formula & space group & system & observed & method & result \\
\hline
In3BP2As2 & Pmm2 & - & - & LDA & lowest Γ-point phonon frequency excluding acoustic modes (imaginary reported as negative) 48.07 cm-1 \\
InGa3P4 & Amm2 & - & - & GGA-PBE & lowest Γ-point phonon frequency excluding acoustic modes (imaginary reported as negative) 61.05 cm-1 \\
MoNi & P4/mmm & +0.8% isotropic strain within the (001) plane & - & GGA-PBEsol & lowest Γ-point phonon frequency excluding acoustic modes (imaginary reported as negative) 183.3 cm-1 \\
cotunnite-type calcium fluoride & - & - & CaF2 (fluorite, Fm-3m): electronic permittivity 2.06 (at optical frequencies), refractive index 1.434 (visible light) & GGA-PBEsol & lowest Γ-point phonon frequency excluding acoustic modes (imaginary reported as negative) 84.72 cm-1; mean high-frequency relative permittivity 2.480; directionally averaged long-wavelength refractive index 1.575 \\